| compound | system | functional | remark | result |
|---|---|---|---|---|
| silicon (100) surface in the 2×1 reconstruction with one fluorine atom at each end of every dimer | etch step CF3(g) → CF3 (on the site's neighbour Si), with none of the surface's bonds parted (the first reaction of CF3• near the Si-Si back bond of (*Si)2(*SiF)SiF), simulation box with 1.18 nm² in-plane area | r2SCAN+rVV10 | so low a frequency is only rough | lower bound on the wavenumber of the unstable (imaginary) mode at the TS 124 cm^-1 |
| OH-terminated amorphous SiO2 (4.1 OH nm⁻²) | reaction (O)2Zr(NMe2)2* + H2O → (O)2Zr(NMe2)(OH)* + HNMe2 (co-reactant's ligand exchange; following O-H* + Zr(NMe2)4 → O-Zr(NMe2)3* + HNMe2 and then O-H* + O-Zr(NMe2)3* → (O)2Zr(NMe2)2* + HNMe2; the grafted Zr is bonded to two O and one OH of the surface), simulation box cross-sectional area: 1.45 nm2 | r2SCAN+rVV10 | one patch of a glass that a learned potential made; so low a frequency is only rough | lower bound on the magnitude of the unstable-mode frequency at the transition state 126 cm^-1 |
| hydroxylated (0001) surface of α-Al2O3, with terminal and bridging OH at 5.1 and 5.1 nm⁻² respectively | etch step *Al + *OH + HCl(g) + H2O(g) → *Al-Cl + H2O(g) + H2O(g) (HCl turning OH into H2O, with H2O as the proton's relay), simulation box with 1.37 nm² in-plane area | r2SCAN+rVV10 | the saddle covers only a later part of the step; so low a frequency is only rough | lower bound on the wavenumber of the unstable (imaginary) mode at the TS 46 cm^-1 |
| hexagonal La2O3, clean (0001) surface | etch step COF2(g) → COF (on 1 La and 1 O) + F (on 3 La), with the surface's La-O formed (COF2 breaking its C-F bond), simulation box with 1.20 nm² in-plane area | r2SCAN+rVV10 | the saddle covers only a later part of the step; so low a frequency is only rough | lower bound on the wavenumber of the unstable (imaginary) mode at the TS 160 cm^-1 |